Simulation summary

At the r2SCAN+SOC level, electron carriers in Al$_2$Zn$_3$Te$_6$ [R3] shows a Seebeck coefficient at 600 K and a carrier concentration of 1e+18 cm⁻³ of -714 μV/K, a Seebeck coefficient at 600 K and a carrier concentration of 1e+19 cm⁻³ of -516 μV/K, a Seebeck coefficient at 600 K and a carrier concentration of 1e+20 cm⁻³ of -319 μV/K and a Seebeck coefficient at 600 K and a carrier concentration of 1e+21 cm⁻³ of -130 μV/K.

At the HSE06+SOC level, free holes in ZnPd$_5$Se [P4/mmm] shows a Seebeck coefficient at 600 K and a carrier concentration of 1e+18 cm⁻³ of 24 μV/K, a Seebeck coefficient at 600 K and a carrier concentration of 1e+19 cm⁻³ of 24 μV/K, a Seebeck coefficient at 600 K and a carrier concentration of 1e+20 cm⁻³ of 24 μV/K and a Seebeck coefficient at 600 K and a carrier concentration of 1e+21 cm⁻³ of 24 μV/K.

At the r2SCAN+SOC level, free holes in Pt$_2$PdMgO$_6$ [Cmmm] (remark: The undoped crystal's own electrons and holes change the coefficient by 10 μV/K or more up to 10¹⁹ per cm³ at 900 K, and the second set's often at heavier doping and lower temperature too. Those values hang on the gap, and on giving electrons and holes the same relaxation time. r2SCAN usually makes a gap too narrow. HSE06 gives these bands a gap of 2.18 eV) shows a Seebeck coefficient at 600 K and a carrier concentration of 1e+18 cm⁻³ of 728 μV/K, a Seebeck coefficient at 600 K and a carrier concentration of 1e+19 cm⁻³ of 530 μV/K, a Seebeck coefficient at 600 K and a carrier concentration of 1e+20 cm⁻³ of 332 μV/K and a Seebeck coefficient at 600 K and a carrier concentration of 1e+21 cm⁻³ of 131 μV/K.

According to r2SCAN+SOC, free holes in CuBiSrSe$_3$ [P2$_1$/m] (remark: The undoped crystal's own electrons and holes change the coefficient by 10 μV/K or more up to 10¹⁸ per cm³ at 300 K, up to 10¹⁹ at 600 K and up to 10²⁰ at 900 K, and the second set's often at heavier doping and lower temperature too. Those values, of which some even have their sign reversed, hang on the gap, and on giving electrons and holes the same relaxation time. r2SCAN usually makes a gap too narrow. HSE06 gives these bands a gap of 0.93 eV) has a Seebeck coefficient at 600 K and a carrier concentration of 1e+18 cm⁻³ of -124 μV/K, a Seebeck coefficient at 600 K and a carrier concentration of 1e+19 cm⁻³ of 118 μV/K, a Seebeck coefficient at 600 K and a carrier concentration of 1e+20 cm⁻³ of 256 μV/K and a Seebeck coefficient at 600 K and a carrier concentration of 1e+21 cm⁻³ of 47 μV/K.